Computed values

InGaZnO4 in the R3m structure with 25% Y occupancy of the In positions (dopant density 3.1×10²¹ cm⁻³), host crystal with unmixed Ga and Zn layers at its undoped r2SCAN lattice constants, regularly spaced neutral dopants, without spin-orbit effects by LAK on r2SCAN geometries (remark: the same calculation in HSE06 missed its lab check) → computed E_g(doped) − E_g(undoped), taken between host-like band edges 0.319 eV